{"compound": "clean Pt(111) surface", "system": "surface Pt atom (bonded to 9 Pt, and to C of the adsorbate; 0.2 Å above the adsorbate-free surface's top heavy atom; Pt-Pt 2.77 to 2.91 Å, Pt-adsorbate C 1.84 Å) beside reacted Mo(CO)6 (split into C5MoO5 (on Pt) and CO (on Pt)), coverage 0.94 × 10¹⁴ cm⁻²", "method": "RPBE ΔSCF on r2SCAN+rVV10 geometries", "remark": "its lab check passed, but had no case like this; other products may be lower", "binding energy of the Pt 4f7/2 photoemission line (zero at the Fermi level, calibrated using one measured line) [eV]": 72.22, "E_B(Pt 4f7/2) − E_B(substrate Pt 4f7/2) [eV]": 1.16}